{"formula": "Si2 Ta1", "sg": "P6₂22, #180", "case": "W impurity, rich limits set by the pure elements or spontaneous vacancies, ignoring other compounds", "xc": "PBEsol on r2SCAN geometries", "remark": "the same calculation in r2SCAN missed its lab check; this route is in doubt", "equilibrium E_a for Ta-vacancy-assisted diffusion from the ground-state site, Ta-rich [eV]": 8.89, "Q (V_Ta mechanism, equilibrium, Si-rich, from the most stable site) [eV]": 7.14}
{"formula": "N3 Ta4", "sg": "I4/mmm, #139", "case": "Al impurity, an ordered alloy, rich limits set by the pure elements or spontaneous vacancies, ignoring other compounds", "xc": "DFT (r2SCAN)", "remark": "this method missed its lab check", "equilibrium E_a for Ta-vacancy-assisted diffusion from the ground-state site, Ta-rich [eV]": 4.17, "Q (V_Ta mechanism, equilibrium, N-rich, from the most stable site) [eV]": 3.88}
{"formula": "N1 Ta1", "sg": "P6̄m2, #187", "case": "Mo impurity, rich limits set by the pure elements or spontaneous vacancies, ignoring other compounds", "xc": "optB86b-vdW on r2SCAN geometries", "remark": "the same calculation in r2SCAN missed its lab check", "equilibrium E_a for Ta-vacancy-assisted diffusion from the ground-state site, Ta-rich [eV]": 7.09, "Q (V_Ta mechanism, equilibrium, N-rich, from the most stable site) [eV]": 4.42}
{"formula": "Ta2N", "sg": "P-31m", "case": "dissolved Ni, rich limits set by the pure elements or spontaneous vacancies, ignoring other compounds", "xc": "PBEsol on r2SCAN geometries", "remark": "the same calculation in r2SCAN missed its lab check", "equilibrium E_a for Ta-vacancy-assisted diffusion from the ground-state site, Ta-rich [eV]": 5.67, "Q (V_Ta mechanism, equilibrium, N-rich, from the most stable site) [eV]": 4.08}
{"formula": "TaC", "sg": "Fm-3m", "case": "dissolved Ti, rich limits set by the pure elements or spontaneous vacancies, ignoring other compounds", "xc": "optB86b-vdW on r2SCAN geometries", "remark": "the same calculation in r2SCAN missed its lab check", "equilibrium E_a for Ta-vacancy-assisted diffusion from the ground-state site, Ta-rich [eV]": 8.61, "Q (V_Ta mechanism, equilibrium, C-rich, from the most stable site) [eV]": 8.01}